First-principles data

BaGeSi [P-6m2] by hybrid DFT (HSE06) → calculated band gap 0.00 eV
PtPdSi4 [P4/mmm], at 5 GPa by hybrid DFT (HSE06) → calculated band gap 0.00 eV